First-principles data

Compound	Space group	Theory	Formation energy [eV per atom]
PdNi₃	P6₃/mmc	PET-OMat-S (machine-learned potential)	0.05